Simulation summary

Crystal	System	Functional	Remark	Result
a-HfO2 with an OH site density of 6.7 sites/nm²	reaction O-H* + HfCp(NMe2)3 → O-Hf(C5H5)(NMe2)2* + HNMe2 (HfCp(NMe2)3 = (cyclopentadienyl)tris(dimethylamido)hafnium) at a full inhibitor layer of ethanethiol (bound by EtSH + OH* → C2H5S* + H2O; 3.3 per nm²), cell footprint 1.19 nm²	ωB97M-V//r²SCAN+rVV10	not checked against measurements; a surface atom is drawn up, over an unknown barrier; one patch of a glass that a learned potential made	energy of the adsorbed products relative to the separated reactants -1.41 eV; reaction energy between isolated reactants and isolated products -1.11 eV
the reaction CHOH* → COH* + H* on Al-terminated γ-TiAl(110)	-	optB88-vdW//rev-vdW-DF2	not checked against measurements	surface reaction energy ΔE, each adsorbate in its own cell -0.59 eV
H-transfer step from adsorbed C2H5 to the Co(0001) surface, C2H5* → CH3CH* + H*	-	rev-vdW-DF2	not checked against measurements	surface reaction energy ΔE, each adsorbate in its own cell -0.19 eV
Cu(111) (clean surface)	reaction Ru(tmm)(CO)3 → Ru(tmm)(CO)2* + CO* (Ru(tmm)(CO)3 = tricarbonyl(trimethylenemethane)ruthenium) at a full inhibitor layer of hexafluoroacetylacetone (enol) (bound by Hhfac → C5HO2F6* + ½ H2; 2.7 per nm²), cell footprint 1.48 nm²	rev-vdW-DF2//r²SCAN+rVV10	not checked against measurements; a product has no bond to the surface, and might desorb; the inhibitors move aside, over an unknown barrier	energy of the adsorbed products relative to the separated reactants 1.03 eV
F-covered TiN(111) with all sites of the next N plane occupied by F	reaction F* + H2 → H* + HF, cell footprint 0.93 nm²	r²SCAN+rVV10	not checked against measurements; the gaseous product is hardly bound there	energy of the adsorbed products relative to the separated reactants 1.71 eV
the reaction cyclo[C(CH2)CHCHCHCH]* → cyclo[C(CH)CHCHCHCH]* + H* on Ir(111)	-	r²SCAN+rVV10//rev-vdW-DF2	not checked against measurements	surface reaction energy ΔE, each adsorbate in its own cell 0.54 eV
the reaction Al(CH3)I* → Al(CH3)* + I* on Mo(110)	-	r²SCAN+rVV10//rev-vdW-DF2	this method puts whole depositions too far uphill; an adsorbate has partly split; a pose with a barely broken bond is lower	surface reaction energy ΔE, each adsorbate in its own cell -0.31 eV
the reaction COOH* → CO2* + H* on Si-terminated tetragonal MoSi2(112)	-	optB88-vdW//rev-vdW-DF2	not checked against measurements	surface reaction energy ΔE, each adsorbate in its own cell -0.89 eV
Si0.5Ge0.5(100)-(2×1), with one Cl on each dimer atom	etch step (*Ge)2(*GeCl)SiCl → the surface without it + SiCl2(g) (SiCl2 leaving, with its neighbour's Cl), at the Si that starts bonded to Cl at 2.04, Ge at 2.38, Ge at 2.39 and Ge at 2.46 Å, whose 2.39 Å bond breaks, whose 2.38 Å bond breaks, whose 2.46 Å bond breaks, 1.22 nm² cell	rev-vdW-DF2//r²SCAN+rVV10	not checked against measurements; for the first to leave a perfect terrace; one random arrangement of the alloy	reaction energy (to the adsorbed products, before desorption) 2.63 eV
the reaction Ru(EtCp)(dmpd)* → Ru(CH3C(CH)CHC(CH2)CH3)(EtCp)* + H* on Ru(0001)	dmpd: 2,4-dimethylpentadienyl	rev-vdW-DF2	this method puts whole depositions too far uphill; an adsorbed state has a lower form, perhaps behind a barrier	surface reaction energy ΔE, each adsorbate in its own cell -2.95 eV
a-SiO2 with an OH site density of 4.1 sites/nm²	reaction O-H* + RuO4 → O-RuO3(OH)* at a full inhibitor layer of acetic acid (bound by AcOH + OH* → C2H3O2* + H2O; 3.4 per nm²), less one molecule per cell,, cell footprint 1.45 nm²	HSE06-D3(BJ)//r²SCAN+rVV10	not checked against measurements; its electronic state is in doubt; one patch of a glass that a learned potential made; the slab has a lower form	energy of the adsorbed products relative to the separated reactants 0.66 eV
otherwise H-terminated Ge(110)	reaction SiCl2(g) → SiCl2* (addition to dangling bonds; the Si atom bridges the two sites) at two bonded surface atoms (bare Ge and bare Ge), cell cross-section 1.36 nm² parallel to the surface	HSE06-D3(BJ)//r²SCAN+rVV10	not checked against measurements	energy of reaction, from isolated reactants to product -1.89 eV
the reaction CHNH2* → CNH2* + H* on N-terminated ε-TaN(10-11)	-	RPBE//rev-vdW-DF2	not checked against measurements	surface reaction energy ΔE, each adsorbate in its own cell -0.27 eV
bare α-Al2O3(1-102) slab	etch step HBr(g) → Br (on 1 Al) + H (on 1 O) (HBr splitting its H-Br bond, starting over Al and O), computational cell spanning 1.22 nm² in the surface plane	rev-vdW-DF2//r²SCAN+rVV10	not checked against measurements	ΔE_rxn from isolated reactants to product -1.90 eV
loss of one H atom from adsorbed CH3CCHCCH2 to the surface, forming CH2CCHCCH2* and H*, on Al-terminated RuAl(100)	-	rev-vdW-DF2	not checked against measurements	surface reaction energy ΔE, each adsorbate in its own cell 0.61 eV
Si(100)-(2×1):Cl with one Cl per dimer atom	reaction AsH3 → AsH2* + H* (opening one of the surface's Si-Si bonds), cell footprint 1.18 nm²	r²SCAN+rVV10	not checked against measurements	energy of the adsorbed products relative to the separated reactants 0.30 eV
dissociation of Al(N(CH3)2)3Cl* into Al(N(CH3)2)2Cl* and N(CH3)2* on Al/Sc-terminated Al3Sc(111)	-	optB88-vdW//rev-vdW-DF2	this method puts whole depositions too far uphill	surface reaction energy ΔE, each adsorbate in its own cell 0.03 eV
reaction AlH(acac)* → Al(acac)* + H* on Al-terminated θ-CuAl2(001)	acac: acetylacetonate	r²SCAN+rVV10//rev-vdW-DF2	this method puts whole depositions too far uphill; the surface itself rearranges	surface reaction energy ΔE, each adsorbate in its own cell 0.81 eV
amorphous MoO3, OH coverage 4.1 nm⁻² (native MoOx model)	reaction O-H* + HfI4 → O-HfI3* + HI, cell footprint 1.46 nm²	HSE06-D3(BJ)//r²SCAN+rVV10	not checked against measurements; one patch of a glass that a learned potential made	energy of the adsorbed products relative to the separated reactants -1.44 eV
threefold-coordinated (sp²) amorphous BN	reaction B-N + HF → B-F + H-N of one molecule with one B-N bond, on average for 3 bonds taken as representative	r²SCAN on r²SCAN+rVV10 geometries	the same calculation in r2SCAN+rVV10 missed its lab check on reaction energies; the glass is a bond-switching model; many such bonds gave no path; at some sites the attacked bond doesn't fully break	energy of reaction from the separated gas molecule and glass, negative when energetically favored -0.59 eV
reaction Ti(N(CH3)2)3(Cp)* → Ti(CH3NCH2)(N(CH3)2)2(Cp)* + H* on Si-terminated C54-TiSi2(111)	-	RPBE//rev-vdW-DF2	this method puts whole depositions too far uphill	surface reaction energy ΔE, each adsorbate in its own cell 0.32 eV
the reaction MoO(HCl)N* → MoON* + HCl* on Mo/N-terminated β-Mo2N(001)	-	r²SCAN+rVV10//rev-vdW-DF2	this method puts whole depositions too far uphill	surface reaction energy ΔE, each adsorbate in its own cell 0.05 eV
H loss from cyclo[C(CH2CH3)CH2CH2CH2CH2]* to the surface, giving cyclo[C(CH2CH3)CH2CH2CH2CH]* + H*, on Ni(111)	-	optB88-vdW//rev-vdW-DF2	not checked against measurements	surface reaction energy ΔE, each adsorbate in its own cell -0.49 eV
dissociation of Ir(cyclo[C(CHCH3)CHCHCHCH])* into Ir* and cyclo[C(CHCH3)CHCHCHCH]* on the Al/Ir-terminated IrAl(110) surface	-	r²SCAN+rVV10//rev-vdW-DF2	this method puts whole depositions too far uphill	surface reaction energy ΔE, each adsorbate in its own cell 0.91 eV
SiBr2N(CH3)2* → SiBrN(CH3)2* + Br* on Si-terminated TiSi(210) (b < c < a)	-	rev-vdW-DF2	not checked against measurements	surface reaction energy ΔE, each adsorbate in its own cell -0.28 eV
tungsten (110) surface with an ordered (2×1) oxygen adlayer in three-fold hollows at half-monolayer coverage	reaction BuSH → SBu* + H* (by S-H scission, with the H going to the surface's O; BuSH = butanethiol), cell footprint 1.13 nm²	RPBE//r²SCAN+rVV10	not checked against measurements	energy of the adsorbed products relative to the separated reactants -0.09 eV
loss of one H atom from adsorbed C2H4 to the surface, forming CH2CH* and H*, on Al-terminated Al3Ti(110)	-	RPBE//rev-vdW-DF2	not checked against measurements	surface reaction energy ΔE, each adsorbate in its own cell 0.34 eV
step with initial state cyclo[C(CH3)(O)CHCHCHCH]* and final state CH3C(O)CHCHCHCH* on Rh (111)	-	RPBE//rev-vdW-DF2	not checked against measurements	surface reaction energy ΔE, each adsorbate in its own cell -0.23 eV
reaction star-C4* → CCC* + C* on Al/Rh-terminated RhAl(110)	star-C4: three bare carbon atoms around a fourth	rev-vdW-DF2	not checked against measurements	surface reaction energy ΔE, each adsorbate in its own cell -0.57 eV
formation of AlI* and CH3CH(CH2)CH3* from Al(CH3CH(CH2)CH3)I* on the Al3Ta(110) surface terminated by aluminum	-	RPBE//rev-vdW-DF2	this method puts whole depositions too far uphill; the surface itself rearranges	surface reaction energy ΔE, each adsorbate in its own cell 0.55 eV
β-Si3N4(0001) with 6.0 OH and 6.0 NH per nm²	reaction OH* + aniline → NHPh* + H2O, 1.50 nm² cell	optB88-vdW//r²SCAN+rVV10	not checked against measurements; the slab has a lower form	energy of the adsorbed products relative to the separated reactants 0.24 eV; reaction energy between isolated reactants and isolated products 0.75 eV; overall reaction energy, separated reactants to separated products (annealed surface) 0.33 eV; energy required to desorb the gaseous product 0.51 eV
NH2- and H-covered AlN(10-10), each outermost Al bearing one NH2 and each outermost N one H	reaction N-H* + N-AlCl2* → (N)2AlCl* + HCl (later ligand exchange; following N-H* + AlCl3 → N-AlCl2* + HCl; the grafted Al is bonded to one N and two NH2 of the surface), cell cross-section 0.93 nm² parallel to the surface	HSE06-D3(BJ)//r²SCAN+rVV10	not checked against measurements	ΔE_rxn (separated products, best site found) 2.72 eV